NaNiRuO4 (space group P-1)
functional: r2SCAN+U
energy relative to the most stable decomposition products: 31 meV/atom